DFT results

According to r2SCAN+D3(BJ)-ATM, NaBiTi2O6 (space group Imm2) has a volume per atom of 11.4 Å3/atom.

According to DFT-PBEsol, K2CdZnP2 (space group P-6m2) has a bulk modulus B of 37 GPa.

At the DFT-r2SCAN level, Ag2Sc2S3Se (space group C2) (biaxially strained by +1% in the (001) plane) shows a calculated bandgap energy of 1.98 eV.

According to DFT-r2SCAN, SrFe2S4 (space group I4/m) (with the lattice vectors of BaFe2S4) (remark: without LO-TO splitting) has a highest phonon wavenumber at q = 0 (without LO–TO splitting) of 401 cm^-1.

At the vdW-DF-cx level, Rh3As2 (space group P-4m2) shows a DOS near E_F (about ±0.4 eV) of 0.603 states/eV per atom.

According to HSEsol, BaSr4Ca (space group P4/mmm) has a volume per atom of 53.8 Å3/atom.

According to MS-B86bl, Ca4N2HI (space group R-3m) has an E_f of -0.88 eV per atom.

At the DFT-PBEsol level, D03-ordered Fe3Al (biaxially strained by +2% in the (001) plane) shows a volume per atom of 11.5 Å3/atom.

According to DFT (LDA), In3AlN4 (space group P-43m) (-1% biaxial strain in the (001) plane) has a calculated minimum direct band gap of 0.703 eV.

At the PBEsol+DMFT level, TiCoIrAl (space group Pmmm) (on the lattice of TiCoNiAl) shows a calculated bandgap energy of 0.00 eV.

At the PET-OMat-S (machine-learned potential) level, CGe7 (space group Pmm2) shows a Hill shear modulus of 49.11 GPa, a Young's modulus (Voigt–Reuss–Hill average) of 119.0 GPa, a Voigt-Reuss-Hill Poisson ratio ν_VRH of 0.212, a Vickers hardness H_V from an empirical formula of 7.416 GPa, a longitudinal wave speed c_L in a polycrystal of 5.040 km/s and a polycrystalline shear wave velocity of 3.048 km/s.

According to DFT (LDA), CdHgZn2Te4 (space group Cm) (under uniaxial strain of +1% in the [100] direction) has a strain energy of 0.625 meV/atom and a uniaxial tensile stress (negative in compression) of 0.655 GPa.

According to vdW-DF2, HgInI (space group F-43m) has an E_f of -0.52 eV per atom.

According to DFT-PBEsol, TaO (space group R-3m) (at 4 GPa) (remark: without LO-TO splitting) has a highest phonon wavenumber at q = 0 (without LO–TO splitting) of 344 cm^-1.

According to DFT-r2SCAN, Li2CdSnS4 (space group I-42m) has a mass per unit volume of 3.415 g/cc, an average nearest-neighbor distance ⟨d_NN⟩ of 2.431 Å, a cell length a of 5.663 Å, a c of 11.32 Å and a mean bond length between the Li site and its 4 nearest neighbours of 2.425 Å.

At the DFT-r2SCAN level, Ga4In2As5Sb (space group P3m1) shows a calculated bandgap energy of 0.00 eV.

At the DFT-r2SCAN level, Cs2MoO2S2 (space group C2/c) (-3.6% (001) biaxial strain, out-of-plane dimension fixed) shows a lowest ω_opt(Γ) (< 0 if imaginary) of 27.43 cm^-1, a direction-averaged optical dielectric constant of 3.407 and a mean long-wavelength refractive index of 1.846.

According to r2SCAN+rVV10, Ca2LaNbO6 (space group R3) (-1% biaxial strain in the (0001) plane) has a volume per atom of 14.1 Å3/atom.

At the DFT-r2SCAN level, InScAl3N5 (space group R3m) (under uniaxial strain of +2.4% in the [0001] direction) shows a static dielectric constant of 10.3.

According to r2SCAN+D3(BJ), PtTiNb2S8 (space group P3m1) (biaxially strained by +1.2% in the (0001) plane) has a volume per atom of 19.6 Å3/atom.

According to DFT (LDA), GaAl3N2P2 (space group Pm) (+1.5% uniaxial strain along [001]) has a strain energy of 1.683 meV/atom and a uniaxial tensile stress (negative in compression) of 2.573 GPa.

At the DSH level, KTaF6 (space group R-3) shows a calculated bandgap energy of 13.98 eV.

According to r2SCAN+D3(BJ)-ATM, SrCu3SO3 (space group Pm) has a volume per atom of 15.4 Å3/atom.

According to DFT-PBEsol, CsRbK2Au2Sb2 (space group Pm) (biaxially strained by -1% in the (001) plane) (remark: doubtful) has a direction-averaged optical dielectric constant of 7.731 and a mean long-wavelength refractive index of 2.780.